Calculated properties

With DFT (r2SCAN), we obtain for diffusion of the pair of substitutional P and a vacancy on Rh sites along the Σ5 (310)[001] symmetric tilt grain boundary in CsCl-type RhAl (remark: not checked against measurements) a point-defect segregation energy from bulk RhAl (negative if exothermic) of -2.87 eV.